{"compound": "the transition state of the gas-phase abstraction Ru(PhEt)(chd) + OH → Ru(cyclo[C(CHCH3)CHCHCHCHCH])(chd) + H2O", "system": "doublet path; PhEt: ethylbenzene, chd: 1,3-cyclohexadiene", "method": "ωB97X-D3(BJ)", "imaginary frequency ν‡ (absolute value) [cm⁻¹]": 1516, "Ru–O bond length (additional bond between the reactants) [Å]": 2.14, "Mayer bond order of the extra ruthenium–oxygen bond connecting the two reactant fragments": 0.44, "total Hirshfeld charge of the reactant 1 fragment [e]": 0.15, "summed atomic spin populations Σρ_spin of the reactant 1 fragment": 0.94}
{"compound": "clean Cu(100) single-crystal surface", "system": "ordered monolayer of the amine C18H39N (R-NH2 → RNH2*, R = octadecyl), surface density 5.26 molecules per nm², 2 in each cell", "method": "rev-vdW-DF2", "remark": "not checked against measurements", "WF of the uncoated surface [eV]": 4.82}
{"compound": "the reaction SiH2Cl* → SiHCl* + H* on Mo(321)", "method": "optB88-vdW//rev-vdW-DF2", "remark": "the same calculation in rev-vdW-DF2 missed its lab check", "forward activation barrier from the adsorbed reactant [eV]": 0.12}
{"compound": "neutral Na atom interacting with a neutral Zn atom in vacuum", "system": "lowest-energy state found, with respect to the isolated atoms", "method": "scalar-relativistic LDA", "remark": "not checked against measurements", "pair interaction energy at an interatomic distance of 1.6 Å [eV]": 5.286, "pair interaction energy at an interatomic distance of 1.8 Å [eV]": 2.747, "pair interaction energy at an interatomic distance of 2 Å [eV]": 1.342, "pair interaction energy at an interatomic distance of 2.2 Å [eV]": 0.552, "pair interaction energy at an interatomic distance of 2.4 Å [eV]": 0.119, "pair interaction energy at an interatomic distance of 2.6 Å [eV]": -0.103}
{"compound": "amorphous In-Ga-Zn-O (In:Ga:Zn = 1:3:6)", "system": "O atom (bonded to 1 Ga and 3 Zn at 1.89 to 2.17 Å), quenched sample no. 3, free of defects", "method": "r2SCAN with semicore states", "remark": "such values missed their lab check; a learned potential made the glass; the sign means little, as η is near 1", "oxygen-17 quadrupolar coupling C_Q [MHz]": -3.00}
{"compound": "SnF4(001)", "system": "reaction Sn* + 4 F* + Sn(acac)2(g) → Sn vacancy + SnF3(acac)(g) + SnF(acac)(g) at a top Sn atom (originally bonded to 6 F), 1.65 nm² cell", "method": "r2SCAN+rVV10", "remark": "this method missed its lab check on which materials etch", "overall reaction energy per removed atom [eV]": 3.82}
{"compound": "bare NiAl(110)", "system": "surface Ni atom (bonded to 6 Al and 4 Ni, and to 2 O of the adsorbate; 0.2 Å below the adsorbate-free surface's top heavy atom) beside reacted O3 (split into 3 × O (on Al and Ni)), coverage 1.08 per nm²", "method": "r2SCAN ΔSCF on r2SCAN+rVV10 geometries", "remark": "its lab check passed, but had no case like this; other products may be lower", "Ni 2p3/2 core-electron binding energy (CEBE) from E_F on a scale anchored to one measured line [eV]": 852.31, "Ni 2p3/2 relative binding energy (substrate line set to zero) [eV]": -0.56, "initial-state Ni 2p3/2 chemical shift referenced to the substrate signal [eV]": -0.13, "Ni 2p3/2 final-state shift vs. the substrate line [eV]": -0.43}
{"compound": "methylated amorphous SiO₂ with 2.8 Si-CH₃/nm² and 1.4 OH/nm² (model of SiOCH)", "system": "bis(dimethylamino)dimethylsilane adsorbed, slab cell with a surface area of 1.45 nm²", "method": "r2SCAN+rVV10", "remark": "one patch of a glass that a learned potential made; the slab may have a lower form", "shortest distance from the molecule's N to the surface's H [Å]": 1.60, "net Bader charge of the adsorbed molecule [e]": 0.10}
{"compound": "a stack of amorphous Al2O3 between Mo(110) electrodes with 6.2 more O per nm²", "system": "interface 1", "method": "HSE06", "remark": "one small model of the interface; this method failed its lab check", "metal–dielectric conduction band offset (CBO) relative to E_F [eV]": 1.79}
{"compound": "rutile TiO2 with 1 B for Ti and 1 F for O in 8 formula units", "system": "lowest arrangement found, stress-free, space group P1", "method": "DD-PBE0 on r2SCAN+rVV10 geometries", "remark": "not checked against measurements", "calculated band-gap energy [eV]": 3.63}
{"compound": "amorphous Al2O3 with 7.2 OH per nm²", "system": "reaction O-H* + MoCl5 → O-MoCl4* + HCl at a full inhibitor layer of CF3COOH (bound by CF3COOH + OH* → C2O2F3* + H2O; 3.6 per nm²), 1.11 nm² cell", "method": "r2SCAN+rVV10", "remark": "not checked against measurements; one patch of a glass that a learned potential made; the slab has a lower form", "transition-state energy relative to the separated reactants [eV]": 1.20, "ΔE‡ (from the adsorbed state) [eV]": 2.06, "ΔE_TS = E_TS(with inhibitor) − E_TS(without inhibitor), best site on each surface [eV]": 2.51, "energy change of reaction from isolated reactants to adsorbed products [eV]": 0.19, "energy of the separated products relative to the separated reactants [eV]": 0.35}
{"compound": "amorphous InZnO_x (In/Zn = 1/3)", "system": "Zn atom (bonded to 4 O; 3.67 Å from the defect) at interstitial H (charge -1; as H on metal; nearest metals Zn at 1.7 Å, In at 1.9 Å, Zn at 2.6 Å, Zn at 2.8 Å and Zn at 3.2 Å)", "method": "r2SCAN", "remark": "such values missed their lab check; a learned potential made the glass; usually not the lowest form at this charge", "⁶⁷Zn quadrupolar coupling constant C_Q [MHz]": -20.9, "asymmetry parameter η of the electric field gradient tensor": 0.72}
{"compound": "cubic indium sesquioxide", "system": "diffusion of the Hf_In-Va_In complex, path: the lowest for long-range travel, charge -2", "method": "r2SCAN", "remark": "a rival form or path lies close; not checked against measurements", "diffusion barrier at -1.5% volume change under isotropic (hydrostatic) strain [eV]": 2.919, "diffusion barrier at +1.5% volume change under isotropic (hydrostatic) strain [eV]": 2.988, "migration energy at -2% biaxial strain in the (001) plane for the most favorable orientation [eV]": 2.658, "migration energy at +2% biaxial strain in the (001) plane for the most favorable orientation [eV]": 2.715, "E_m under [110] uniaxial stress at -1% strain (most favourable orientation) [eV]": 2.892, "E_m under [110] uniaxial stress at +1% strain (most favourable orientation) [eV]": 2.921}
{"compound": "amorphous In-Ga-Zn oxide (In:Ga:Zn = 4:2:3)", "system": "O atom (bonded to 1 In, 2 Ga and 1 Zn; 2.98 Å from the defect) at an O vacancy (charge 0; the missing O was bonded to 2 In and 1 Ga; nearest metals Ga at 1.6 Å, In at 1.8 Å, In at 1.9 Å, In at 3.1 Å and Ga at 3.3 Å)", "method": "r2SCAN", "remark": "not checked against measurements; a learned potential made the glass; with the core hole its sign may differ", "O 1s binding energy shift without final-state effects, relative to the O average in the defect-free film [eV]": 0.12, "initial-state oxygen 1s core-electron binding energy minus that of the same atom without the defect [eV]": -0.16}
{"compound": "gas-phase ion-pair formation e⁻ + ZnMeF → ZnMe⁺ + F⁻ + e⁻", "method": "CCSD(T)//ωB97X-D3(BJ)", "remark": "not checked against measurements", "0 K thermochemical limit for the reaction [eV]": 9.52}
{"compound": "TaF₅/ε-TaN(101̄1) (N-terminated surface)", "method": "detailed balance with unit sticking on rev-vdW-DF2", "remark": "this method missed its lab check on binding energies; some starts fell apart, so it may be short-lived", "log10 k_des (s⁻¹) at 200 °C": -16.6, "log10 k_des (s⁻¹) at 300 °C": -10.6, "log10 k_des (s⁻¹) at 400 °C": -6.4}
{"compound": "reaction of the silicon oxynitride model cluster Si(NHSiH₃)(OSiH₃)(OH)-OSiH₃ with aqueous HF₂⁻ to break the Si–O bond", "system": "associative pathway, 3 additional explicit waters, etchant concentration 1 mol/L", "method": "ωB97M-V/SMD//B3LYP-D4", "remark": "this method missed its lab check", "G(reactant complex) − G(separated reactants) at 25 °C [kJ/mol]": 17.2, "relative Gibbs energy of TS1 (Si-F formation, 25 °C, separated reactants taken as zero) [kJ/mol]": 41.5, "ΔG for forming the first intermediate, an adduct, from the separate reactants at 25 °C [kJ/mol]": 31.1, "G(INT2, adduct) − G(separated reactants) at 25 °C [kJ/mol]": 28.8, "ΔG‡ for Si-O bond cleavage via TS3 measured from the separated reactants at 25 °C [kJ/mol]": 40.9, "G(product complex) − G(separated reactants) at 25 °C [kJ/mol]": 15.3}
{"compound": "surface reaction SiH₂CH₃(a) → CH₃(a) + SiH₂(a) on Si-terminated MnP-structured RhSi(011) (axes b < a < c)", "method": "optB88-vdW//rev-vdW-DF2", "remark": "not checked against measurements", "ΔE_rxn (species adsorbed separately) [eV]": -0.14}
{"compound": "splitting of chemisorbed SiBr₃ into adsorbed SiBr₂ and a bromine adatom on Si-terminated NbSi₂(101̄2)", "method": "harmonic transition-state theory on optB88-vdW//rev-vdW-DF2", "remark": "the same calculation in rev-vdW-DF2 missed its lab check on barriers; no saddle was found on the path", "log10(k_f/s⁻¹) at 200 °C": 11.9, "log10(k_f/s⁻¹) at 300 °C": 12.2, "log10(k_f/s⁻¹) at 400 °C": 12.4, "log10 k_b (s⁻¹ per site, unit coverages) at 300 °C": 9.0}
{"compound": "H impurity at the (101̄1) symmetric tilt boundary with [12̄10] tilt axis in hexagonal close-packed Ru", "system": "solute concentration at the boundary of 1 atom/0.66 nm²", "method": "RPBE", "remark": "the same calculation in r2SCAN missed its lab check", "solute trapping energy at the most stable trap site relative to an interstitial site in bulk Ru, negative if trapped [eV]": -0.06}
{"compound": "the gas-phase dissociative ionization e⁻ + B(SH)2 → B(SH) + SH⁺ + 2 e⁻", "method": "CCSD(T)//ωB97X-D3(BJ)", "remark": "not checked against measurements", "0 K thermochemical limit for the reaction [eV]": 13.63}
{"compound": "cobalt metal", "space_group": "P6₃/mmc, no. 194", "system": "Ga on Co's site at the basal ⟨a⟩ edge dislocation, Burgers vector b = 1/3⟨11-20⟩, dislocation line ∥ ⟨1-100⟩, glide plane (0001), defect spacing along the line 8.7 Å", "method": "r2SCAN on RPBE geometries", "remark": "this method missed its lab check in other metals; this method wrongly puts fcc cobalt below hcp", "defect–dislocation interaction energy, with attraction counted as positive [eV]": 0.01}
{"compound": "CrB-type nickel monoboride", "system": "geometry optimized at the r²SCAN level, axis convention a < c < b", "method": "LAK + Boltzmann transport with a constant relaxation time", "remark": "the same calculation in r2SCAN missed its lab check on Hall coefficients for a constant mean free path", "ordinary R_H at 295 K (H ∥ a, low-field limit, negative if electron-like) [×10⁻¹⁰ m³/C]": 0.476, "low-field ordinary Hall constant at 295 K for a field applied along the b direction (positive if hole-like) [×10⁻¹⁰ m³/C]": 3.22, "low-field ordinary Hall coefficient R_H at 295 K for B ∥ c [×10⁻¹⁰ m³/C]": 1.59, "direction-averaged ordinary low-field Hall coefficient R_H at 295 K (negative for electrons) [×10⁻¹⁰ m³/C]": 1.76}
{"compound": "an isolated pair of neutral H and Nb atoms", "system": "lowest electronic state found, head-on collision, by centre-of-mass energy", "method": "scalar-relativistic LDA", "remark": "not checked against measurements", "minimum approach distance at an energy of 1 eV [Å]": 1.183, "minimum approach distance at an energy of 3 eV [Å]": 1.104, "minimum approach distance at an energy of 10 eV [Å]": 0.940, "minimum approach distance at an energy of 30 eV [Å]": 0.740, "minimum approach distance at an energy of 100 eV [Å]": 0.518, "minimum approach distance at an energy of 300 eV [Å]": 0.3339}
{"compound": "wz-Al₀.₇₅Sc₀.₂₅N with a cation-site La concentration of 16.7%", "system": "(0001) thin film under +1% biaxial strain, one quasirandom Al₂₈Sc₁₂La₈N₄₈ supercell", "method": "r2SCAN", "remark": "the same calculation in r2SCAN+rVV10 missed its lab check", "k_t² [%]": 13.9}
{"compound": "gaseous Ni(CO)2(NMe3)⁺", "system": "doublet, cation of: dicarbonyl(trimethylamine)nickel", "method": "ωB97X-D3(BJ)", "Hirshfeld charge on Ni [e]": 0.20, "least positive Hirshfeld partial charge among the CO ligands [e]": 0.18, "most positive Hirshfeld fragment charge of any coordinated CO [e]": 0.20, "Hirshfeld charge on the trimethylamine ligand [e]": 0.41, "Hirshfeld ρ_s(Ni)": 0.90, "min. Hirshfeld spin pop., single carbonyl ligand": 0.02}
{"compound": "aqueous conversion of [Hf(CH3O3S)(OH)3(H2O)2] (distorted octahedral, singlet, ligand bound by 1 sulfuryl O) to [Hf(CH3O3S)(OH)3(H2O)3] (capped octahedral, singlet, ligand bound by 1 sulfuryl O)", "system": "balanced by liquid water; ligand, in any protonation state: methanesulfonate", "method": "LC-ωPBE-D3(BJ)/SMD//B3LYP-D4 with no outer waters", "remark": "not checked against measurements", "change in standard Gibbs free energy at 25 °C [kJ/mol]": 28.7}
{"compound": "wurtzite AlN", "space_group": "P63mc", "system": "Ta on Al's site, in its lowest form at each charge", "method": "r2SCAN", "remark": "not checked against measurements", "defect relaxation volume in charge state +2 at E_F = E_VBM [Å³]": 6.7, "Ω_rel for q = +2 with E_F at the conduction-band minimum [Å³]": 20.2, "formation energy shift per percent of tensile biaxial (001) strain, q = +2, at E_F = E_V [meV/%]": 17, "dE_f/dε (uniaxial stress ∥ [100], tensile ε > 0, q = +2, E_F = E_VBM) [meV/%]": 6}
{"compound": "amorphous Ga2O3", "system": "Ga atom (bonded to 4 O and 1 H; to 5 O without the defect; 2.01 Å from the defect) at an O vacancy holding one H (charge +1; as H on metal; the missing O was bonded to 3 Ga; nearest metals Ga at 1.7 Å, Ga at 2.0 Å, Ga at 2.0 Å, Ga at 2.9 Å and Ga at 3.1 Å)", "method": "HSE06 on r2SCAN geometries", "remark": "such values missed their lab check; a learned potential made the glass", "NQCC C_Q for Ga-71 [MHz]": 14.4}
{"compound": "dissociation of adsorbed Al(C₂H₅)(CH₃O) into adsorbed Al(C₂H₅) and CH₃O on the Al-terminated Al₃Ta(110) surface", "method": "harmonic transition-state theory on RPBE//rev-vdW-DF2", "remark": "the saddle has no imaginary mode on a rigid slab", "log10(k_f/s⁻¹) at 200 °C": 6.1, "log10(k_f/s⁻¹) at 300 °C": 7.2, "log10(k_f/s⁻¹) at 400 °C": 7.9, "log10 k_b (s⁻¹ per site, unit coverages) at 300 °C": 12.0}
{"compound": "fluorinated wurtzite ZnO (101̄0) surface with an F coverage of 11.9 nm⁻²", "system": "reaction Zn(acac)* + F* → Zn vacancy + ZnF(acac)(g) at a top Zn atom (originally bonded to 4 F and 1 O), A = 1.34 nm² per surface cell", "method": "HSE06-D3(BJ)//r2SCAN+rVV10", "remark": "not checked against measurements; the surface is metastable, as it has a lower form", "desorption energy of the volatile etch product [eV]": 2.66}
{"compound": "second transition state in the aqueous cleavage of the Si-O bond of Si(OSiH3)F2-OSiH3 (a cluster model of SiO2) by HO2⁻ (keeping its O-O bond)", "system": "3 further explicit waters, etchant at 1 mol/L, associative path; at this point: Si-O forms", "method": "B3LYP-D4/C-PCM", "Si–O distance to the leaving group [Å]": 1.715, "imaginary frequency (absolute value) [cm⁻¹]": 50, "Si···O distance for the bond being formed [Å]": 2.734, "angle between the incoming and leaving groups at the reaction center [deg]": 82}